Computed values

- amorphous In-Zn oxide (In:Zn = 5:1), In atom (bonded to 6 O; 2.53 Å from the defect) at interstitial H (charge +1; as a hydroxyl; nearest metals Zn at 2.3 Å, Zn at 2.3 Å, In at 2.5 Å, In at 2.6 Å and In at 2.7 Å): HSE06 on r2SCAN geometries (remark: such values missed their lab check, which had only other elements; a learned potential made the glass) ¹¹⁵In quadrupole coupling C_Q (eQV_zz/h) -288 MHz
- pristine copper (111) substrate, In atom (bonded to 3 C, and to 3 Cu of the surface) of intact adsorbed (3-dimethylaminopropyl)dimethylindium, surface concentration Γ = 1.14 nm⁻²: r2SCAN ΔSCF on r2SCAN+rVV10 geometries (remark: not checked against measurements; partly dissociated, with a bond stretched by over 18%; at best metastable, as a reacted form is lower) core-level In 3d5/2 binding-energy shift (relative to In bonded to 3 C and N in gaseous InMe2(dmp), after adding the adsorbate-free surface's work function) -1.24 eV, initial-state part of the In 3d5/2 shift (relative to In bonded to 3 C and N in gaseous InMe2(dmp), after adding the adsorbate-free surface's work function) 1.19 eV, final-state (screening) part of the In 3d5/2 shift (relative to In bonded to 3 C and N in gaseous InMe2(dmp), after adding the adsorbate-free surface's work function) -2.43 eV
- reaction TiCpCl3(g) + 7 SiH3Cl(g) → TiSi2(s) + CpH(g) + 5 SiCl2(g) + 10 H2(g): optB88-vdW//rev-vdW-DF2 (remark: this method missed its lab check, putting depositions too far uphill) electronic energy change of the reaction, ΔE 7.63 eV, reaction free energy at 200 °C with each gas at 1 bar 2.38 eV, reaction free energy at 300 °C with each gas at 1 bar 1.40 eV, reaction free energy at 400 °C with each gas at 1 bar 0.42 eV
- the aqueous cleavage of the Si-O bond of SiF-O at a corner of the cube Si8O12, whose other corners bear H (a cluster model of SiO2) by OH⁻, 3 further explicit waters, etchant at 1 mol/L, associative path: PBE0-D3(BJ)/SMD//B3LYP-D4 (remark: this method missed its lab check) activation free energy at 25 °C (largest rise from the reactants or any earlier minimum) 59.2 kJ mol⁻¹, log10 of the per-bond transition state theory rate in s⁻¹ at 25 °C in 1 M etchant 2.4
- TaN (P-62m), Br trapped at a vacancy of Ta, the lowest of the inequivalent Ta sites, Br next to 6 N and 1 Ta, including the vacancy's formation, Br taken from Br2 gas, removed Ta referred to the pure element: DFT (r2SCAN) (remark: not checked against measurements) E_sol (no ZPE) 7.30 eV, solution energy E_sol including zero-point energy 7.32 eV
- clean InP(110), reaction Zn(C2H5)2(g) → ZnC2H5* + C2H5* (dissociative adsorption; ZnC2H5 goes to the P atom and C2H5 to the In atom) at two top atoms that face each other across a trough (bare In and bare P), 1.47 nm² cell: HSE06-D3(BJ)//r2SCAN+rVV10 (remark: not checked against measurements) energy of adsorption of the unreacted species (exothermic taken as negative) -1.26 eV, reaction energy relative to the separated reactants -1.24 eV
- silicon (100) surface (2×1) whose dimers each carry one hydrogen atom and one NH2 group, with all the groups on the same side of the row, C atom (in CO2; bonded to 2 O, and to Si of the surface) of reacted CO2 (inserted into a surface Si-Si bond), surface concentration Γ = 0.85 nm⁻²: PBEsol ΔSCF on r2SCAN+rVV10 geometries (remark: other products may be lower; less sure, as electrons probably drifted into a level that the hole pulls down) C 1s core ionization energy (relative to the vacuum level of the surface with no adsorbate, calibrated using one experimental peak) 291.48 eV
- aqueous-phase oxidation of AlCl2(H2O)-PH2 (a model cluster for AlP) with H2O2 at the Al-P bond, 3 additional explicit water molecules, 1 M etchant, stepwise oxidation: DLPNO-CCSD(T)/CBS//B3LYP-D4 plus ωB97M-V/SMD solvation (remark: this method missed its lab check; includes the metal's uptake of water; the metal may hold too few waters) Gibbs free energy of the third intermediate (bond intact, new non-water ligand on the metal) relative to the separated reactants at 25 °C -44.3 kJ mol⁻¹, Gibbs energy of the fourth transition state relative to the separated reactants (P-O forms, Al-P breaks, O-O breaks and 2 H transfers, 25 °C) 13.9 kJ/mol, free energy of the product complex with respect to the isolated reactants at 25 °C -446.0 kJ mol⁻¹
- amorphous indium zinc oxide with an atomic In:Zn ratio of 2:1, In atom (bonded to 5 O at 2.07 to 2.22 Å), sample 5, generated by quenching, no defect introduced: DFT (r2SCAN) (remark: such values missed their lab check, which had only other elements; a learned potential made the glass; the sign means little, as η is near 1) ¹¹⁵In quadrupole coupling C_Q (eQV_zz/h) 106 MHz, η_Q 0.97
- amorphous indium gallium oxide with an atomic In:Ga ratio of 2:1, O atom (bonded to 1 In and 2 Ga; 3.98 Å from the defect) at interstitial H (charge +1; as a hydroxyl; nearest metals In at 2.6 Å, Ga at 2.6 Å, In at 2.7 Å, In at 2.8 Å and In at 3.5 Å): LAK on r2SCAN geometries (remark: such values missed their lab check; a learned potential made the glass) ¹⁷O quadrupole coupling C_Q (eQV_zz/h) 5.79 MHz
- HfO2 (Pca21), Ti on Hf's site next to Zr on Hf's site, charge -1, spin 1/2, about C1 symmetry, nucleus: Ti with 7 O at 2.03 to 2.39 Å, part of the defect and with the most spin: DD-PBE0 on HSE06 geometries (remark: transition-metal guests' couplings missed their lab check; the electron may be partly the host's own; the orbital term is left out, and may be large) axial component of the ⁴⁷Ti hyperfine tensor, (A∥ − a_iso)/2 17.6 MHz
- Si-O bond breaking by H2O, with assistance from H3PO4, in the water-solvated Si(OSiH3)(OH)2-OH cluster model of SiO2, 3 additional explicit H₂O, etchant at 1 mol L⁻¹, associative reaction path: ωB97M-V/SMD//B3LYP-D4 (remark: this method missed its lab check) ΔG of the reactant complex vs. separated reactants (25 °C) 18.9 kJ mol⁻¹, G(adduct intermediate) − G(separated reactants) at 25 °C 80.1 kJ mol⁻¹, free energy of the product complex with respect to the isolated reactants at 25 °C 22.0 kJ mol⁻¹